Crystal, Method, Log10 of the forward rate constant in s⁻¹ (200 °C), Log10 of the forward rate constant in s⁻¹ (300 °C), Log10 of the forward rate constant in s⁻¹ (400 °C), "Log10 of the backward rate constant in s⁻¹ (300 °C, per site at unit coverages)"
CH3N(a) → CH3(a) + N(a) on the Mo(111) facet, harmonic transition-state theory on RPBE//rev-vdW-DF2, 2.9, 4.6, 5.9, -1.8